Computed values

Formula, Space group, System, Functional, Remark, Result
ZrScMg(110), No. 107, 11.3-Å-thick slab, EV93, -, density of states within about 0.2 eV of the Fermi level 1.160 states/eV per atom
ZnCuTi6, No. 123, "neutral antisite titanium on the copper sublattice, 32-atom simulation cell, with respect to the elemental phases", PET-OMAD-S (machine-learned potential), -, formation energy 0.34 eV
VLiSi2O6 clinopyroxene(001), No. 15, 9.9-Å-thick slab, DFT (r2SCAN), -, electron affinity 5.10 eV
Sn8Si7C, No. 1, "gallium at the silicon position (site 7 of 7), 1 out of 14", DFT (r2SCAN), -, density of states within about 0.4 eV of the Fermi level 0.130 states/eV per atom
In4GaP5, I-4m2, "(100) surface, 6.1 Å film", HSEsol, doubtful: it includes the strain energy of another functional's geometry, surface energy 0.83 J/m²
BiBaSbB2O7, No. 146, -, DFT (PBEsol), -, formation energy -2.16 eV per atom
Au6MgBa2Si, No. 166, "silver at the gold position, 1 out of 18", DFT (r2SCAN), -, lattice constant a 6.804 Å; lattice constant c 18.35 Å; mean distance from the doped site to its 6 nearest neighbours 2.798 Å; change in volume per atom 0.176 %
SrAu3Ga2, P6/mmm, -, DFT (PBEsol), doubtful, density of states within about 0.4 eV of the Fermi level 0.425 states/eV per atom
VPt, P4/mmm, "(101) surface, 6.6 Å film", DFT-LDA, doubtful: it includes the strain energy of another functional's geometry, surface energy 2.78 J/m²
Bi8Ni3Y4, No. 115, -, MS-PBEl, -, density of states within about 0.4 eV of the Fermi level 0.544 states/eV per atom
Bi4Pt2Rb3Cs, No. 38, -, hybrid DFT (HSE06), -, density 6.802 g/cm³; mean distance to the nearest neighbour 3.087 Å; lattice constant a 7.010 Å; lattice constant b 7.635 Å; lattice constant c 14.74 Å; mean distance from Cs to its 2 nearest neighbours 3.911 Å
AlGaBaTe4(100), No. 125, 16.8-Å-thick slab, PET-OMat-S (machine-learned potential), -, surface energy 0.15 J/m²
Hf3Co2Cu3, P31m, -, BEEF-vdW, -, density of states within about 0.4 eV of the Fermi level 0.756 states/eV per atom
V3Se4(010), No. 12, 6.7-Å-thick slab, DFT (r2SCAN), not the ground state; doubtful: this method may have relaxed the cell to another structure than the given one, surface energy 0.81 J/m²
TaZr2Ge2(100), No. 127, 10.4-Å-thick slab, r2SCAN+SOC, -, surface energy 2.46 J/m²
Ga2Ag7Mg3, No. 139, -, DFT (PBEsol), -, density of states within about 0.4 eV of the Fermi level 0.265 states/eV per atom